Simulation summary

Formula  Space group  System  Theory  Remark  Result
Ca2AuCu  Amm2  -  PET-MAD-S 1.6 (machine-learned potential)  -  shear modulus (Hill average) 19.14 GPa; Young's modulus (Hill average) 50.04 GPa; Poisson's ratio (Hill average) 0.307; longitudinal speed of sound in a polycrystal 3.449 km/s; transverse speed of sound in a polycrystal 1.818 km/s; elastic Debye temperature 208.6 K
PbZn$_2$CdSe$_2$Te$_2$  Cm, no. 8  -  B1WC  -  calculated smallest direct gap 2.140 eV
Mg$_4$SnGeO$_8$  P3m1, no. 156  -  SCAN+rVV10  -  formation energy -2.5 eV/atom
InSn  P4/mmm  -  r2SCAN  -  lattice constant a 3.200 Å; lattice constant c 5.258 Å; density 7.204 g/cm³; mean distance to the nearest neighbour 3.200 Å
Tl$_3$InP$_2$Sb$_2$  C2, no. 5  -  PBEsol  without LO-TO splitting  highest zone-center phonon frequency 296 cm-1
LaCuPb  P6$_3$mc, no. 186  with the lattice vectors of LaAgPb  PBEsol  -  lowest optical phonon at the zone centre (negative if imaginary) 66.21 cm⁻¹
Hg5SSeTe3  R3m  uniaxial strain ∥ [0001]: -2%  Stillinger-Weber (force field)  -  energy relative to the unstrained cell 2.028 meV/atom; uniaxial stress, positive in tension -1.051 GPa
Ba$_3$Zn$_3$SbAs$_2$H$_3$  R3, no. 146  -  PBEsol  doubtful  mean electronic relative permittivity 11.71; long-wavelength refractive index (mean over directions) 3.421
SrAg2Se2  P-3m1  -  N12  -  elastic constant C13 33.66 GPa; elastic constant C33 77.68 GPa; elastic constant C44 17.75 GPa; Poisson's ratio (Hill average) 0.318; longitudinal speed of sound in a polycrystal 3.501 km/s; transverse speed of sound in a polycrystal 1.808 km/s
SrMg$_2$In  F-43m, no. 216  -  LDA  -  bulk modulus 38 GPa
MgAuCuGa  F-43m, no. 216  -  HSE12s  -  elastic constant C44 53.55 GPa; Poisson's ratio (Hill average) 0.374
Si$_2$GeSn  R3m, no. 160  +2.4% (0001) biaxial strain, out-of-plane dimension fixed  r2SCAN-L  -  density of states within about 0.2 eV of the Fermi level 0.028 states/eV per atom; energy relative to the unstrained cell 11.74 meV/atom; mean in-plane stress, positive in tension 3.555 GPa
Hf2Si2SeS  P4mm  -  r2SCAN  -  volume 17 Å³/atom
La$_4$IrZn$_3$  P4/mmm, no. 123  -  PBEsol  -  lowest optical phonon at the zone centre (negative if imaginary) -28.06 cm⁻¹
MnPb  P213  -  HISS  -  volume 24 Å³/atom
B$_2$BrI$_5$  Pm, no. 6  under an applied pressure of 4 GPa  PET-OMat-S+D3(BJ) (machine-learned potential)  -  volume 29 Å³/atom